Simulation summary

compound & system & theory & remark & result \\
\hline
beryllium- and zirconium-codoped wurtzite AlN, with 4.17% and 4.17% of cation sites occupied, respectively & stress-free, one quasi-random Al44Be2Zr2N48 cell, single domain & r2SCAN+rVV10 & not checked against measurements & e33 1.66 C/m2; e31 -0.60 C/m2; e15 -0.30 C/m2; piezoelectric modulus e$_{31}$,f of a laterally clamped film -1.13 C/m2 \\
amorphous InGaZnO4 of low density (5.24 g/cm³) & O atom (bonded to 2 In and 1 Ga; 2.75 Å from the defect) at interstitial H (charge +1; as a hydroxyl; nearest metals Ga at 2.5 Å, Ga at 2.6 Å, Zn at 2.6 Å, In at 2.7 Å and Ga at 2.9 Å) & HSE06 on r2SCAN geometries & such values missed their lab check; a learned potential made the glass & ¹⁷O quadrupole coupling constant (C_Q) 6.47 MHz \\
baddeleyite-type HfO$_2$ & hafnium-site vanadium, charge +1, atom: Hf with 7 O at 2.03 to 2.20 Å, 3.9 Å from the defect & HSE06 ΔSCF on r2SCAN geometries & such values missed their lab check, which had only other elements; the frozen core may make Hf's shifts 10 to 20% too large & Hf 4f core-electron binding energy shift (ΔCEBE) relative to the pristine lattice 0.40 eV \\
gaseous SiEt(OMe) & name: ethyl(methoxo)silicon & PBE0-D3(BJ)//ωB97X-D3(BJ) & not checked against measurements & first vertical ionization energy 8.01 eV; adiabatic ionization potential 7.58 eV; adiabatic EA 0.30 eV; anion VDE 0.47 eV \\
gaseous AlHCl⁻ & singlet, anion of: chlorohydridoaluminium & ωB97X-D3(BJ) & - & zero-point energy E$_{ZP}$ 0.152 eV \\
reaction Mo(N(CH3)2)4(g) → Mo(s) + 4 CH3NCH2(g) + 2 H2(g) & - & CCSD(T) with measured sublimation enthalpies & - & ΔH(298 K) of reaction 1.97 eV \\
BH$_3$ adsorbed on Rh(111) already carrying 6.0 Cl adatoms per square nanometre & 1.01 nm² cell & rev-vdW-DF2 & - & closest B(ads)–Rh(surf) contact 2.15 Å; closest H(ads)–Rh(surf) contact 1.66 Å; maximum B–H bond distance in the adsorbate 1.44 Å \\
initially bare Si0.5Ge0.5(100), with buckled dimers (p(2×2)), after adsorbing 9.8 Br per nm² & removal of one surface atom as SiBr3(g), 1.23 nm² cell & rev-vdW-DF2//r2SCAN+rVV10 & not checked against measurements; a rebuilt layer, which a real surface needn't reach; an upper bound; one random arrangement of the alloy & removal energy of the most easily removed site found, with surface species providing any ligands 1.89 eV \\
clean MgO(100) with adsorbed HBr & coverage 0.71 per nm², intact & r2SCAN+rVV10 & at best metastable, as a reacted form is lower in r2SCAN+rVV10 & q$_{ads}$ (Bader, net) -0.05 e; adsorbate-induced shift of the vacuum level -0.15 eV \\
gas-phase reaction BMe(NMe2)2 → BMe(NMe2) + NMe2 & - & r2SCAN-D4//PBE0-D3(BJ) & not checked against measurements & BDE_298 414.8 kJ mol⁻¹ \\
the reaction SiHCl2* → SiCl2* + H* on Si-terminated PtSi(011) (axes b < a < c) & - & RPBE//rev-vdW-DF2 & - & forward activation barrier from the adsorbed reactant 0.78 eV \\
initially bare Si(100), with buckled dimers (p(2×2)), after adsorbing 10.2 Cl per nm² & removal of one surface atom as SiCl2(g), 1.18 nm² cell & r2SCAN+rVV10 & not checked against measurements; a rebuilt layer, which a real surface needn't reach; an upper bound & removal energy of the most easily removed site found, with surface species providing any ligands 1.90 eV \\
Ru replacing one Si atom at a depth of 3.1 Å in Ni-terminated δ-Ni$_2$Si(100) & axes b < a < c & rev-vdW-DF2 & a whole plane shifted sideways, so it may depend on the slab's size & vertical position of Ru above the clean surface's outermost atoms -2.90 Å; displacement Δr of Ru from its nominal lattice site 0.23 Å; distance between Ru and the closest Ni atom 2.37 Å; distance between Ru and the closest Si atom 2.45 Å; q$_{Bader}$(Ru) -0.18 e; maximum displacement of the host atoms 0.73 Å \\
single interstitial Zn atom in a-Al$_3$O$_3$N & Fermi level at mid-gap & HSE06 on r2SCAN geometries & not checked against measurements; a learned potential made the glass & charge state with the lowest formation energy 2 e \\
gas-phase ion-pair formation e⁻ + GaMe(NHMe) → Ga(NHMe)⁺ + CH3⁻ + e⁻ & - & ωB97M-V//ωB97X-D3(BJ) & not checked against measurements & thermochemical threshold at 0 K 8.85 eV \\
hexagonal La$_2$O$_3$ & defect pair of a lanthanum vacancy and lanthanum-site silicon, in its lowest form at each charge & DFT-HSE06 & not checked against measurements & formation energy shift per percent of tensile biaxial (001) strain, q = -2, at E$_F$ = E$_V$ 182 meV/%; strain derivative of the defect formation energy for uniaxial stress along [100] (tensile strain positive), charge state -2, E$_F$ at the VBM, minimum over defect orientations 9 meV/%; formation energy change per unit tensile strain under [100] uniaxial stress, highest value over orientations, q = -2, E$_F$ at the valence band maximum 45 meV/% \\